DFT results

| crystal | system | functional | Hirshfeld charge of the reacting P atom (at the transition state) [e] | highest occupied level of the slab (after the step, with any gaseous product gone, relative to vacuum) [eV] | lowest unoccupied level of the slab (after the step, with any gaseous product gone, relative to vacuum) [eV] | change in the cell's outward dipole (after the step, with any gaseous product gone, from the surface before the step) [e Å] |
|---|---|---|---|---|---|---|
| β-Si3N4(0001) (NH2: 6.0/nm², NH: 6.0/nm²) | reaction N-H* + P(NMe2)3 → N-P(NMe2)2* + HNMe2 (first ligand exchange), 1.50 nm² cell | r2SCAN+rVV10 | 0.31 | -4.35 | -0.62 | -0.09 |